Simulation summary

Compound  Space group  Case  Method  E$_{vac}$ − E$_{VBM}$ [eV]
InSeO3F  P21/m  (100) surface, 8.4 Å film  r2SCAN+rVV10  7.94
MgMn2F6  R-3  (0001) surface, 10.1 Å film  r2SCAN  6.42